PBEsol run on amorphous SiO₂ surface carrying 4.1 × 10¹⁴ OH/cm², band of the O-H stretch of hydrogen-bonded OH bonded to Si (the highest in wavenumber of 3 such; one mode per cell) at the reacting site after the step O-H* + SiMe3(OMe) → O-SiMe2(OMe)* + CH4, 1.5 nm² supercell (remark: one small patch, and a learned potential made the glass; the product may have lower forms) finished: average interatomic distance in the bonds that stretch = 1.003 Å
PBEsol run on amorphous InGaZnO₄ surface carrying 6.9 × 10¹⁴ OH/cm², band of the O-H stretch of weakly hydrogen-bonded OH bonded to Ga (one mode per cell) at the reacting site before the step O-H* + SiMe3(NMe2) → O-SiMe3* + HNMe2, 1.2 nm² supercell (remark: one small patch, and a learned potential made the glass) finished: average interatomic distance in the bonds that stretch = 0.985 Å
rev-vdW-DF2 run on hydroxylated MgO(111) at a bridging-OH coverage of 13.1 per nm², band of the O-H stretch of OH bonded to three Mg (9 modes per cell) at the reacting site before the step O-H* + Hf(NMe2)4 → O-Hf(NMe2)3* + HNMe2, 0.9 nm² supercell finished: average interatomic distance in the bonds that stretch = 0.964 Å
PBEsol run on bare Ru(0001) surface, band of the antisymmetric C-H stretch of CH2 bonded to C and three Ru (one mode per cell) at the reacting site after the step ZnEt2 → ZnEt* + Et*, 1.0 nm² supercell (remark: the product may have lower forms) finished: average interatomic distance in the bonds that stretch = 1.186 Å
r2SCAN+rVV10 run on O/W(110) (2×1), 0.5 ML in threefold hollow sites, band of the C-H stretch of CH3 bonded to N (mixed with the symmetric C-H stretch of CH3 bonded to Si; the higher in wavenumber of 2 such; one mode per cell) at the reacting site after the step SiMe3(NMe2) → SiMe3* + NMe2*, 1.1 nm² supercell (remark: the product may have lower forms) finished: average interatomic distance in the bonds that stretch = 1.097 Å, Cartesian force constant of the bonded pair projected onto the bond axis = 28.8 eV/Å², contrib. of named motion to band = 65 %
r2SCAN+rVV10 run on hydroxylated monoclinic HfO2(-111), with 2.3 terminal OH and 2.3 bridging OH per nm², band of the S-O stretch of O bonded to S (one mode per cell) at the reacting site after the step OH* + MeSO3H → O3SMe* + H2O, 1.3 nm² cell (remark: the product may have lower forms) finished: average interatomic distance in the bonds that stretch = 1.444 Å, Cartesian force constant of the bonded pair projected onto the bond axis = 52.6 eV/Å²
rev-vdW-DF2 run on bare Ir(111) surface, band of the C-H stretch of CH3 bonded to N (the 2nd highest in wavenumber of 3 such; one mode per cell) at the reacting site before the step NMe2* + H* → HNMe2 (earlier: HNMe2 dissociates at a bond to H), 1.0 nm² supercell finished: average interatomic distance in the bonds that stretch = 1.111 Å
r2SCAN+rVV10 run on α-Al₂O₃(0001) (hydroxylated, bridging OH: 15.3 nm⁻²), band of the symmetric C-H stretch of CH3 bonded to N (2 modes per cell) at the reacting site before the step O-H* + O-SiMe2(NMe2)* → (O)2SiMe2* + HNMe2 (earlier: SiMe2(NMe2)2 binds at O-H and loses NMe2 as HNMe2), 1.4 nm² supercell finished: average interatomic distance in the bonds that stretch = 1.101 Å, Cartesian force constant of the bonded pair projected onto the bond axis = 27.5 eV/Å²
PBEsol run on H-terminated Si(100)-(2×1) (one H per dimer atom), band of the C-C stretch of CH bonded to two C and Ru (the lower in wavenumber of 2 such; one mode per cell) at the reacting site after the step Si-H* + RuCp2 → Si-Ru(C5H5)* + CpH, 1.2 nm² supercell (remark: the product may have lower forms) finished: average interatomic distance in the bonds that stretch = 1.435 Å
r2SCAN+rVV10 run on β-Si3N4(0001) with 6.0 NH2 and 6.0 NH per nm², band of the symmetric N-H stretch of weakly hydrogen-bonded NH2 bonded to Hf and Si (one mode per cell) at the reacting site before the step N-HfCl2(NH2)* + NH3 → N-HfCl(NH2)2* + HCl (earlier: HfCl4 binds at N-H and loses Cl as HCl, then NH3 replaces the grafted group's Cl with NH2, releasing HCl), 1.5 nm² cell finished: average interatomic distance in the bonds that stretch = 1.013 Å, Cartesian force constant of the bonded pair projected onto the bond axis = 41.3 eV/Å², hydrogen-bonded H···N separation = 2.37 Å
rev-vdW-DF2 run on bare Mo(110) surface, band of the O-C stretch of CH3 bonded to O (one mode per cell) at the reacting site before the step OMe* + H* → MeOH (earlier: MeOH dissociates at a bond to H), 1.1 nm² supercell finished: average interatomic distance in the bonds that stretch = 1.445 Å
PBEsol run on diamond(111) with 1 ML of H (one on each surface C atom), band of the C-H stretch of CH bonded to three C (5 modes per cell) at the reacting site before the step C-H* + Hf(NMe2)4 → C-Hf(NMe2)3* + HNMe2, 0.9 nm² supercell finished: average interatomic distance in the bonds that stretch = 1.116 Å